Bi2S2Te (C2/m) was studied in DFT-PBEsol, where its hole conductivity effective mass (directional harmonic mean) equals 0.942 m₀.